{"formula": "PtAg₃", "sg": "Pm-3m", "xc": "WC", "remark": "doubtful", "electronic DOS in a window of about ±0.2 eV centered on the Fermi energy [states/eV per atom]": 0.293}
{"formula": "Sn2SiGe3", "sg": "P3m1", "xc": "optPBE-vdW", "atomic volume [Å³/atom]": 28}
{"formula": "Bi2Ti4O11", "sg": "C2/m", "case": "+1% uniaxial strain along [010]", "xc": "HSE06", "lattice constant a [angstrom]": 14.67, "unit cell dimension b [angstrom]": 3.798, "unit-cell parameter c [angstrom]": 10.11, "mass per unit volume [g cm⁻³]": 6.312, "mean nearest-neighbour distance [angstrom]": 1.936, "smallest first-neighbour distance of titanium [angstrom]": 1.783, "measured": "unstrained Bi2Ti4O11 (C2/c): density 6.1 g/cm³ (single crystal, pycnometric)"}
{"formula": "NbRuIrMo", "sg": "Pmmm", "xc": "r²SCAN", "mass per unit volume [g cm⁻³]": 13.16, "mean nearest-neighbour distance [angstrom]": 2.756, "lattice constant a [angstrom]": 3.819, "unit cell dimension b [angstrom]": 3.975, "unit-cell parameter c [angstrom]": 4.006, "average Mo-site bond length (12 nearest neighbors) [angstrom]": 2.782}
{"formula": "AlGaSe5", "sg": "I-4", "xc": "r²SCAN", "remark": "doubtful", "electron band mass [m_0]": 0.64}
{"formula": "Sr2Au3Pb", "sg": "R-3m", "xc": "r²SCAN", "mass per unit volume [g cm⁻³]": 10.78, "mean nearest-neighbour distance [angstrom]": 3.146, "lattice constant a [angstrom]": 5.978, "unit-cell parameter c [angstrom]": 14.53, "average Pb-site bond length (6 nearest neighbors) [angstrom]": 2.974}
{"formula": "Al₃Ge", "sg": "Pm-3m", "xc": "HSE06", "computed band gap E_g [eV]": 0.0}
{"formula": "NiCuIn", "sg": "F-43m", "case": "on the lattice of NiAuIn", "xc": "optB88-vdW", "computed band gap E_g [eV]": 0.0}
{"formula": "SrCuGe₃", "sg": "I4mm", "case": "on the lattice of SrPtGe3", "xc": "HSE06", "computed band gap E_g [eV]": 0.0}
{"formula": "AgIn₂AlF₆", "sg": "Fm-3m", "xc": "LAK", "formation energy per atom [eV/atom]": -2.7}
{"formula": "Na2Fe2OSe2", "sg": "I4/mmm", "xc": "WC", "atomic volume [Å³/atom]": 17}
{"formula": "ordered PtS₁.₅Te₀.₅", "sg": "P3m1", "xc": "SCAN", "electronic DOS in a window of about ±0.2 eV centered on the Fermi energy [states/eV per atom]": 0.105}
{"formula": "BaMgS₂O₈", "sg": "R-3", "case": "+2.4% biaxial strain in the (10-10) plane, other dimensions held", "xc": "PBEsol", "ε_s": 10}
{"formula": "Sc₂O₂S", "sg": "P-3m1", "case": "-4.5% uniaxial strain along [0001]", "xc": "PET-OMat-S+D3(BJ) (machine-learned potential)", "strain energy [meV/atom]": 15.78, "uniaxial stress (tension positive) [GPa]": -8.463}
{"formula": "Ta₅Al", "sg": "Cmmm", "xc": "PBEsol", "atomic volume [Å³/atom]": 17}
{"formula": "SrTiSb", "sg": "I4/mmm", "case": "+0.5% biaxial strain in the (110) plane", "xc": "OFR2", "atomic volume [Å³/atom]": 27}